Compound & Symmetry & System & Theory & Remark & A$_{iso}$(²⁹Si) [MHz] & Anisotropic part b of the silicon-29 hyperfine interaction (where A∥ = a + 2b) [MHz] \\
\hline
diamond cubic Si & #227 & complex formed by substitutional Zn and substitutional N, charge 0, spin 1/2, about Cs symmetry, nucleus: Si with 3 Si at 2.33 to 2.36 Å and 1 Zn at 2.39 Å, 3.87 Å from the atom with the most spin & DD-PBE0 on HSE06 geometries & rough, as it's sensitive to the k-mesh; the isotropic part lacks core polarization & 9.58 & -1.36 \\